Calculated properties

compound; space group; system; theory; remark; result
clean Si-Co-Si trilayer-terminated CoSi2(111); -; O atom (bonded to H and C) of intact adsorbed HCOOH, at a coverage of 0.91/nm²; PBEsol ΔSCF on r2SCAN+rVV10 geometries; "its lab check passed, but had no case like this; at best metastable, as a reacted form is lower"; core-level O 1s binding energy (from the Fermi level, calibrated to one measured line) 533.33 eV
gas-phase reaction GaF3(NMe3) → GaF3 + NMe3; -; -; ωB97M(2)//PBE0-D3(BJ); this method missed its lab check; bond dissociation enthalpy at 298 K 184.5 kJ/mol
the gas-phase dissociative ionization e⁻ + RuMeF3 → RuF3 + CH3⁺ + 2 e⁻; -; -; CCSD(T)//ωB97X-D3(BJ); "not checked against measurements; a ground state's spin is unsure"; thermochemical threshold energy at 0 K 11.90 eV
indium zinc oxide (amorphous, 1 In per 3 Zn); -; Zn atom (bonded to 4 O at 1.96 to 2.03 Å) (the higher in coupling of 2 such), quenched, defect-free, sample ID 4; DFT (r2SCAN); "such values missed their lab check; a learned potential made the glass"; "quadrupole coupling C_Q of ⁶⁷Zn 21.3 MHz; field-gradient asymmetry η 0.42"
dissociation of adsorbed Hf(NH)I4 into adsorbed Hf(NH)I3 and I on the Hf/N-terminated HfN(100) surface; -; -; optB88-vdW//rev-vdW-DF2; "this method puts whole depositions too far uphill; the program warned about an electronic state"; reaction energy (each species adsorbed separately) -0.93 eV
tin-doped HfO2 in the polar Pca2_1 phase, Sn on 25% of cation sites; -; fully relaxed at zero stress, one Hf24Sn8O64 special quasirandom structure, uniform switching path that exchanges the polar and spacer layers; DFT (LDA); not checked against measurements; "switching barrier 44.9 meV per formula unit; energy of the reversed state relative to the start, with the dopants left in place 1.0 meV per formula unit; spontaneous polarization (half the charge switched along c) 49.8 μC/cm²"
H interstitial in amorphous Ga-Zn-O (Ga:Zn = 1:5); -; O-Ga2Zn1 sites, averaged; DFT (r2SCAN); "a learned potential made the glass; not checked against measurements"; energy relative to the average O site (charge +1) 0.21 eV
clean Cu(111); -; ordered monolayer of the alkyne C10H18 (R-C≡CH → RCC* + ½ H2, R = octyl), surface density 4.55 molecules per nm², 1 in each cell; r2SCAN+rVV10 on rev-vdW-DF2 geometries; "this kind of calculation missed its lab check; such changes were mostly too negative"; change in work function on coating -2.06 eV
single gas-phase pair of neutral Cu and Rb atoms; -; lowest electronic state identified; scalar-relativistic r2SCAN; -; "energy of the next electron configuration found above the lowest (0.45 Å apart) 0.06 eV; energy of the next electron configuration found above the lowest (0.5 Å apart) 0.70 eV; energy of the next electron configuration found above the lowest (0.6 Å apart) 0.05 eV; energy of the next electron configuration found above the lowest (0.7 Å apart) 0.91 eV"
gas-phase reaction ZrCp(NMe2)3 + HF → ZrCpF(NMe2)2 + HNMe2; -; -; PBE0-D3(BJ); "not checked against measurements; the reactants first form a complex; the barrier from the reactants' complex may be much higher"; "activation enthalpy at 298 K (one step, from separated reactants) -56.9 kJ/mol; activation entropy at 298 K and 1 bar (one step, from separated reactants) -163 J/(mol K)"
cubic InP; F-43m; Fe at the In position, charge state 0, 5 unpaired spins, defect concentration 1e20 cm⁻³; HSE06 (partly with r2SCAN force constants) + T-matrix and Boltzmann transport; "the same calculation in r2SCAN missed its lab check; leaves out scattering by the defect's spin or reorientation"; "reduction of the lattice thermal conductivity at 300 K 43 %; added thermal resistivity at 300 K 11 m K/kW"
lone N2 molecule on a substrate-free, pristine SiO2 sheet with the hexagonal bilayer structure; -; -; r2SCAN+rVV10; r2SCAN+rVV10 missed its lab check on the few such cases measured; "energy relative to the free gas (at the transition state for passing through) 0.68 eV; adsorption energy (in its physisorption well, negative if bound) -0.113 eV; energy relative to the free gas (in its well within the opening) -0.007 eV; barrier to pass through the sheet from its physisorption well 0.80 eV; barrier from its well within the opening to the highest point of its way through 0.69 eV"
amorphous InGaZnO4 of low density (5.53 g/cm³); -; "O atom (neighbours Ga at 1.85 Å (which has 3 O), Zn at 2.04 Å (5 O), Zn at 2.06 Å (4 O), Zn at 2.09 Å (4 O); 2.77 Å from the defect) at an O vacancy (charge +1; the missing O was bonded to 2 In and 1 Ga; nearest metals Ga at 1.9 Å, In at 1.9 Å, In at 2.5 Å, Zn at 3.2 Å and In at 3.5 Å)"; HSE06 on r2SCAN geometries; "not checked against measurements; a learned potential made the glass; this form is never the stable one in HSE06"; "isotropic ¹⁷O hyperfine coupling -53.7 MHz; principal ¹⁷O hyperfine value (smallest in size) -40.5 MHz; principal ¹⁷O hyperfine value (middle in size) -40.8 MHz; principal ¹⁷O hyperfine value (largest in size) -79.8 MHz"
amorphous Al2O3 with 7.2 F per nm²; -; ligand transfer F* + BCl3 → Cl* + BFCl2, which hands Cl to a top Al atom (originally bonded to 2 O and 2 F), 1.11 nm² cell; r2SCAN+rVV10; "not checked against measurements; one patch of a glass that a learned potential made; the surface is metastable, as it has a lower form"; "adsorption energy before reaction (negative if bound) -0.57 eV; reaction energy (from the separated reactants to the separated products) -0.37 eV; reaction energy (from the separated reactants to the adsorbed products, before desorption) -0.86 eV; desorption energy of the gaseous product 0.49 eV"
dissociation of Ta(cyclo[CCHCHCHCH])* into Ta* and cyclo[CCHCHCHCH]* on the Al-terminated Al3Ta(110) surface; -; -; harmonic transition-state theory on optB88-vdW//rev-vdW-DF2; "the same calculation in rev-vdW-DF2 missed its lab check on barriers; only an estimate, as no saddle converged"; "log10 of the forward rate constant in s⁻¹ (200 °C) -12.4; log10 of the forward rate constant in s⁻¹ (300 °C) -7.9; log10 of the forward rate constant in s⁻¹ (400 °C) -4.7; log10 of the backward rate constant in s⁻¹ (300 °C, per site at unit coverages) 9.6"
gallium zinc oxide (amorphous, 1 Ga per 2 Zn); -; "O atom (bonded to 1 Ga and 3 Zn; 3.97 Å from the defect) at an O vacancy (charge +2; the missing O was bonded to 4 Zn; nearest metals Zn at 2.2 Å, Zn at 2.6 Å, Zn at 3.0 Å, Ga at 3.1 Å and Zn at 3.2 Å)"; DFT (r2SCAN); "not checked against measurements; a learned potential made the glass; without the cell's charged background, about 0.2 eV higher per unit of positive charge; with the core hole its sign may differ"; "initial-state O 1s binding-energy shift (relative to its element's mean in the defect-free film) -0.24 eV; initial-state O 1s binding-energy shift (relative to the same atom without the defect) 0.08 eV"
the gas-phase reaction BH2OH → BH2O + H; -; -; r2SCAN+rVV10//PBE0-D3(BJ); not checked against measurements; reaction enthalpy at 298 K 387.5 kJ/mol
reaction [TaO(OH)4(H2O)]⁻ + H4SiO4 ⇌ [TaO(H3SiO4)(OH)3(H2O)]⁻ + H2O in aqueous solution; -; ligand, in any protonation state: silicate; ωB97M-V/C-PCM//B3LYP-D4 with no outer waters; not checked against measurements, and ωB97M-V/SMD's mean absolute error on binding constants is 8.1 log units; log10 of the equilibrium constant at 25 °C 6.1
zinc-blende AsGa; F-43m; interstitial Cu, q = +1; hybrid DFT (HSE06); "rough, as it relaxed to another structure than r2SCAN's; that move may be an artifact of one k-point"; "distance from Cu to As (the 4 nearest As) 2.51 Å; stretching force constant between Cu and As (the 4 nearest As) 2.3 eV/Å²; distance from Cu to Ga (the 6 nearest Ga) 2.88 Å; stretching force constant between Cu and Ga (the 6 nearest Ga) 0.8 eV/Å²"
amorphous multicomponent oxide with In, Ga and Zn cations in a mole ratio of 1:1:4; -; "O atom (neighbours Ga at 1.90 Å (which has 4 O), Zn at 1.94 Å (4 O), Zn at 1.98 Å (3 O), Zn at 2.06 Å (4 O); 3.45 Å from the defect) at an O vacancy (charge 0; the missing O was bonded to 4 Zn; nearest metals Zn at 1.5 Å, Zn at 1.8 Å, Zn at 1.9 Å, Zn at 2.8 Å and Zn at 3.3 Å), 1 eV smearing, energy calibration from the experimental ZnO peak position"; r2SCAN with a full core hole; "not checked against measurements; a learned potential made the glass"; "peak cross-section of the O K-edge absorption (1st of 2 peaks) 1.38 Mb; peak cross-section of the O K-edge absorption (2nd of 2 peaks) 0.47 Mb"
CuAu-ordered AlAs2Ga; P-4m2; C at the Ga position, ordered alloy, elemental reference states for all atomic chemical potentials; hybrid DFT (HSE06); not checked against measurements; "formation energy with Fermi level in mid gap 5.01 eV; most stable charge with Fermi level in mid gap 1 e; formation energy with Fermi level at valence band top (charge +1) 4.09 eV; formation energy with Fermi level at valence band top (charge 0) 5.36 eV; formation energy with Fermi level at valence band top (charge -1) 6.90 eV"
the gas-phase protolysis NbCl5 + N2H4 → Nb(NH2NH)Cl4 + HCl; -; -; transition-state theory with Eckart tunneling on PBE0-D3(BJ)//ωB97X-D3(BJ); "the same calculation in ωB97M-V missed its lab check on rates; overstated, as the saddle lies below the reactants"; "log10 of the rate constant in cm³ molecule⁻¹ s⁻¹ (100 °C, high-pressure limit) -12.4; log10 of the rate constant in cm³ molecule⁻¹ s⁻¹ (200 °C, high-pressure limit) -13.0; log10 of the rate constant in cm³ molecule⁻¹ s⁻¹ (300 °C, high-pressure limit) -13.4; log10 of the rate constant in cm³ molecule⁻¹ s⁻¹ (400 °C, high-pressure limit) -13.6"
a Si dangling bond (backed by three N) with Al in place of the Si near the interface of SiO2 on Si3N4; -; 2.0 Å into the amorphous Si3N4 from interface 1; hybrid DFT (HSE06); "one site in one model; this method missed its lab check"; isotropic N-14 hyperfine coupling of the atom with the most spin (charge state +1) 42.3 MHz
freestanding monolayer h-BN with adsorbed H2; -; molecularly adsorbed at 0.74 per nm²; ωB97M-V//r2SCAN+rVV10; not checked against measurements; adsorption energy (negative if bound) -0.05 eV
aqueous Ge(SiH3)(OH)2-SiH3 + HF + H3O⁺ reaction (Ge–Si cleavage, SiGe cluster model); -; 3 additional explicit water molecules, 1 M preassociated etchant, associative pathway; LC-ωPBE-D3(BJ)/SMD//B3LYP-D4; "this method missed its lab check; the change with temperature is unreliable; ωB97M-V's barriers for Ge and SiGe are far above those from measured etch rates"; log10 of the Eyring rate per bond in s⁻¹ (80 °C, 1 mol/L of preassociated etchant) -14.6
amorphous Al2Sc; -; melt-quenched, atoms at rest; LDA + Kubo-Greenwood on PBEsol geometries; "the same calculation in r2SCAN missed its lab check on glasses; a learned potential made the glass"; residual resistivity 134 μΩ cm
HCHO on the Sc/Si-terminated ScSi(010) surface (c < a < b setting); -; -; detailed balance with unit sticking on rev-vdW-DF2; this method missed its lab check on binding energies; "log10 of the desorption rate constant in s⁻¹ (200 °C) -5.6; log10 of the desorption rate constant in s⁻¹ (300 °C) -1.7; log10 of the desorption rate constant in s⁻¹ (400 °C) 1.0"
wurtzite-type GaN; -; (0001) layer biaxially strained by +2%; r2SCAN+rVV10; the same calculation in HSE06 missed its lab check; calculated band gap 2.1 eV
orthorhombic NiSi; Pnma; neutral Ni vacancy; RPBE on r2SCAN geometries; not checked against measurements; formation energy (against bulk Ni) 1.89 eV
clean RuAl(110) surface; -; "O atom (in Cl3MoO; bonded to Mo, and to Al of the surface) of reacted MoOCl4 (split into Cl3MoO (on Al and Ru) and Cl (on Al and Ru)), at a coverage of 1.00/nm²"; r2SCAN+rVV10; other products may be lower; "bond length O-Mo 1.79 Å; bond length O-Al (to the surface) 1.92 Å; height above the adsorbate-free surface's top heavy atom 1.9 Å"
indium gallium oxide (amorphous, 3 In per 1 Ga); -; "O atom (bonded to 2 In and 1 Ga; 3.85 Å from the defect) at an O vacancy (charge +2; the missing O was bonded to 1 In and 2 Ga; nearest metals Ga at 2.1 Å, In at 2.3 Å, Ga at 2.8 Å, In at 3.4 Å and Ga at 3.4 Å)"; DFT (r2SCAN); "not checked against measurements; a learned potential made the glass; includes a lasting rearrangement of the glass; without the cell's charged background, about 0.2 eV higher per unit of positive charge; with the core hole its sign may differ"; "initial-state O 1s binding-energy shift (relative to its element's mean in the defect-free film) -0.16 eV; initial-state O 1s binding-energy shift (relative to the same atom without the defect) 0.00 eV"
anatase (O2Ti); -; N at the O position, charge 0, spin 1/2, about C2v symmetry, nucleus: Ti with 5 O at 1.92 to 2.00 Å and 1 N at 1.98 Å, 1.98 Å from the atom with the most spin, mean of 2 alike; DD-PBE0 on HSE06 geometries; this charge is never the stable one; "isotropic ⁴⁷Ti hyperfine coupling a 3.74 MHz; axial ⁴⁷Ti hyperfine coupling b (A∥ = a + 2b) 0.20 MHz; quadrupole coupling eQVzz/h of ⁴⁷Ti 14.5 MHz; net spin on the atom (in its Voronoi cell) -0.018 electrons"